When the complex formed by zirconium-site lanthanum and hafnium-site tantalum in HfZrO4 in No. 7 (polar orthorhombic phase, Hf and Zr in alternate (001) planes, charge -1, spin 1/2, about C1 symmetry, nucleus: Zr with 7 O at 2.04 to 2.26 Å, 3.45 Å from the atom with the most spin) is calculated with DFT-HSE06 (remark: hardly checked against measurements for such a metal; the isotropic part is numerically unsure by about 3 MHz; the isotropic part lacks core polarization), the principal ⁹¹Zr hyperfine value (smallest in size) is -6.27 MHz, the principal ⁹¹Zr hyperfine value (middle in size) is -6.67 MHz and the principal ⁹¹Zr hyperfine value (largest in size) is -7.66 MHz.
We ran DFT-HSE06 on the complex formed by zirconium-site silicon and interstitial oxygen in monoclinic ZrO2 in No. 14 (charge +1, spin 1/2, about C1 symmetry, nucleus: Zr with 8 O at 2.04 to 2.71 Å, 2.71 Å from the atom with the most spin) (remark: the isotropic part is numerically unsure by about 3 MHz; the isotropic part lacks core polarization) and found that its principal ⁹¹Zr hyperfine value (smallest in size) is 2.49 MHz, its principal ⁹¹Zr hyperfine value (middle in size) is 2.83 MHz and its principal ⁹¹Zr hyperfine value (largest in size) is 3.47 MHz.